Calculated properties

According to r²SCAN ΔSCF on r²SCAN+rVV10 geometries, a surface Hf atom (bonded to 6 O and H, and to C of the adsorbate; 1.6 Å below the adsorbate-free surface's top heavy atom) beside intact adsorbed HfCp2Me2 on hydroxylated monoclinic HfO2(-111), with 2.3 terminal OH and 2.3 bridging OH per nm² (coverage 0.76 per nm²) (remark: its lab check passed, but had no case like this; less sure for a transition metal in a compound) has a XPS chemical shift of Hf 4f7/2 from the substrate component of 0.17 eV, a Hf 4f7/2 XPS shift due to initial-state effects, measured from the substrate's own peak of 0.20 eV and a final-state (screening) contribution to the Hf 4f7/2 binding energy shift from the substrate line of -0.03 eV.